Calculated properties

1. Y3VPd12 [P4/mmm], neutral Pd vacancy (site 5 of 5), 32-atom cell, from the pure elements: MACE-MPA-0 (machine-learned potential) formation energy 1.51 eV
2. BiRhMg<sub>2</sub>O<sub>6</sub> [R3], Pt-for-Rh substitution, 1 in 4: WC calculated widest gap near the Fermi level 0.721 eV, calculated gap between filled and empty levels 0.000 eV
3. HNiOCl [Cm], Pd-for-Ni substitution, 1 in 9: DFT-PBEsol lattice constant a 5.671 Å, lattice constant b 3.274 Å, lattice constant c 5.832 Å, mean distance from the doped site to its 3 nearest neighbours 2.217 Å, change in volume per atom 1.814 %
4. Nb9Mo7 [Pm-3m], Pb substituting for Mo (site 2 of 3), 1 in 14: hybrid DFT (HSE06) substitution energy 0.92 eV
5. RuV<sub>11</sub> [C2/m]: OFR2 density of states within about 0.4 eV of the Fermi level 1.327 states/eV per atom
6. AgScBaS<sub>2</sub>Se [Cmcm], Co-for-Ag substitution, 1 in 6: DFT (r2SCAN) (remark: doubtful: the run may have ended in a false, metastable or unconverged electronic or spin state) calculated widest gap near the Fermi level 0.478 eV, calculated gap between filled and empty levels 0.388 eV
7. HgCd<sub>4</sub>SeTe<sub>4</sub> [Imm2], (0 1 0) slab, 11.4 Å film: HSE12 calculated band gap 1.77 eV
8. CoFeZr<sub>4</sub> [I422]: DFT (r2SCAN) density of states within about 0.4 eV of the Fermi level 0.936 states/eV per atom